First-principles data

Task: estimate the DFT-r2SCAN result for a nanosheet of Ga2SeS (remark: doubtful).
Answer: VBM depth below vacuum 6.34 eV

Task: estimate the DFT-PBEsol result for a nanosheet of ZrSeTe (remark: doubtful).
Answer: VBM depth below vacuum 5.45 eV

Task: estimate the HSEsol result for a nanosheet of SnSSe (remark: doubtful).
Answer: VBM depth below vacuum 6.38 eV

Q: What does DFT-PBE give for a nanosheet of GaInTe2 (remark: doubtful)?
A: The VBM depth below vacuum is 5.39 eV.

Q: What does DFT-r2SCAN give for a nanosheet of HfSe2?
A: The VBM depth below vacuum is 5.94 eV.

Q: What does r²SCAN+rVV10 give for a sheet of Ge2SSe (+4% biaxial strain in its plane)?
A: The VBM depth below vacuum is 5.09 eV.

Q: What does RPBE give for a sheet of GeBiSbTe4 (+1.2% biaxial strain in its plane) (remark: doubtful)?
A: The VBM depth below vacuum is 5.31 eV.

Task: estimate the LAK result for a nanosheet of ZnSnTe2 (+3% biaxial strain in its plane) (remark: doubtful).
Answer: VBM depth below vacuum 5.90 eV

Task: estimate the HSE06@PBE result for a sheet of HfSSe.
Answer: VBM depth below vacuum 6.29 eV

Task: estimate the DFT-PBE result for a sheet of CaCdCl4.
Answer: VBM depth below vacuum 8.01 eV

Task: estimate the HSE06@PBE result for a nanosheet of BiSbTe3.
Answer: VBM depth below vacuum 5.24 eV

Task: estimate the PBE0@PBE result for a nanosheet of InTe (-1% biaxial strain in its plane).
Answer: VBM depth below vacuum 6.16 eV